Simulation summary

According to r2SCAN meta-GGA, Hf6Co16Si7 in Fm-3m has a net magnetic moment μ of 0.0 Bohr magnetons per atom. According to r2SCAN meta-GGA, Bi2Ge2O7 in C2/m has a net magnetic moment μ of 0.0 Bohr magnetons per atom. At the r2SCAN meta-GGA level, TiTa24W7 in Fmmm (remark: the magnetic order is undecided) shows a net magnetic moment μ of 0.0 Bohr magnetons per atom. According to r2SCAN+rVV10, CdGaON in Pca21 has a net magnetic moment μ of 0.0 Bohr magnetons per atom. According to r2SCAN meta-GGA, BaMgO2 in P3_121 has a net magnetic moment μ of 0.0 Bohr magnetons per atom. According to r2SCAN meta-GGA, TaW in Cmmm has a net magnetic moment μ of 0.0 Bohr magnetons per atom. At the r2SCAN+U level, NaBi2FeO6 in R3 shows a net magnetic moment μ of 0.0 Bohr magnetons per atom. At the r2SCAN meta-GGA level, La2Au in Pnma shows a net magnetic moment μ of 0.0 Bohr magnetons per atom. According to r2SCAN+rVV10, NaLaCu2P2 in P-3m1 has a net magnetic moment μ of 0.0 Bohr magnetons per atom. At the r2SCAN meta-GGA level, MnFe2B4 in Immm shows a net magnetic moment μ of 0.0 Bohr magnetons per atom. According to r2SCAN meta-GGA, pyrochlore Tl2Ru2O7 (remark: the magnetic order is undecided) has a net magnetic moment μ of 0.0 Bohr magnetons per atom. At the r2SCAN meta-GGA level, Co3Sn2Si in P1 shows a net magnetic moment μ of 0.0 Bohr magnetons per atom. According to r2SCAN+rVV10, CsNa5Te3 in Cmcm has a net magnetic moment μ of 0.0 Bohr magnetons per atom. At the HSE06 hybrid DFT level, InSiS3 in R-3 shows a net magnetic moment μ of 0.0 Bohr magnetons per atom. According to r2SCAN+rVV10, Bi24RuTe23Se24 in Cm (remark: the magnetic order is undecided) has a net magnetic moment μ of 0.0 Bohr magnetons per atom. At the r2SCAN meta-GGA level, V4W3 in I4/mmm shows a net magnetic moment μ of 0.0 Bohr magnetons per atom. According to r2SCAN meta-GGA, InSbO2 in P6_3/mmc has a net magnetic moment μ of 0.0 Bohr magnetons per atom. At the r2SCAN meta-GGA level, Y2CoIn6 in Cmmm shows a net magnetic moment μ of 0.0 Bohr magnetons per atom. At the r2SCAN meta-GGA level, Mn5Co6Si in Immm shows a net magnetic moment μ of 1.8 Bohr magnetons per atom. At the r2SCAN+rVV10 level, NbNiSi in Pnma shows a net magnetic moment μ of 0.0 Bohr magnetons per atom. According to r2SCAN meta-GGA, SnGe7 in P-43m has a net magnetic moment μ of 0.0 Bohr magnetons per atom. According to r2SCAN meta-GGA, Gd2HfB4 in C2/m has a net magnetic moment μ of 0.0 Bohr magnetons per atom. According to r2SCAN meta-GGA, NaPrO2 in I4_1/amd (remark: 4f moments left out) has a net magnetic moment μ of 0.0 Bohr magnetons per atom. According to r2SCAN meta-GGA, Ca2SiO4 in Fd-3m has a net magnetic moment μ of 0.0 Bohr magnetons per atom. At the r2SCAN+rVV10 level, GePN3 in P2_1 shows a net magnetic moment μ of 0.0 Bohr magnetons per atom. At the r2SCAN meta-GGA level, ScZn15Ge16P32 in I-4 (remark: the magnetic order is undecided) shows a net magnetic moment μ of 0.0 Bohr magnetons per atom. According to r2SCAN meta-GGA, MnZn2Ga in P4/mmm (remark: the magnetic order is undecided) has a net magnetic moment μ of 0.8 Bohr magnetons per atom. According to r2SCAN meta-GGA, PtGa in P6_3/mmc has a net magnetic moment μ of 0.0 Bohr magnetons per atom. At the r2SCAN meta-GGA level, YSi3 in I4/mmm shows a net magnetic moment μ of 0.0 Bohr magnetons per atom. According to DFT (PBEsol), Ti7MoN8 in Fm-3m has a net magnetic moment μ of 0.0 Bohr magnetons per atom. According to r2SCAN meta-GGA, Li2TiSiO5 in P4/nmm has a net magnetic moment μ of 0.0 Bohr magnetons per atom. At the r2SCAN0 level, Y16Al15SiO48 in P-1 shows a net magnetic moment μ of 0.0 Bohr magnetons per atom.